amorphous InGaZnO₄ cooled from the melt at 3 K/ps, O atom (bonded to 1 In, 1 Ga and 1 Zn; 3.91 Å from the defect) at an O vacancy (charge +2; the missing O was bonded to 3 In; nearest metals In at 1.9 Å, In at 2.3 Å, In at 2.3 Å, Ga at 3.0 Å and Ga at 3.5 Å) by r2SCAN (remark: such values missed their lab check; a learned potential made the glass) -> quadrupole coupling C_Q of ¹⁷O -4.98 MHz, field-gradient asymmetry η 0.87
α-cristobalite SiO2(101) with 4.9 single silanols per nm², Cl atom (in Cl3HHfInO2; bonded to Hf; one of 2 alike) of the adsorbed product of the step In-O-H* + HfCl4 → In-O-HfCl3* + HCl (earlier: InMe3 binds at O-H and loses Me as CH4, then H2O replaces the grafted group's Me with OH, releasing CH4 (twice)), coverage 0.61 per nm² by HSE06 ΔSCF on r²SCAN+rVV10 geometries (remark: its lab check passed, but had no case like this; the product may have lower forms) -> core-level Cl 2p3/2 binding energy (from the vacuum level of the adsorbate-free surface, calibrated to one measured line) 204.34 eV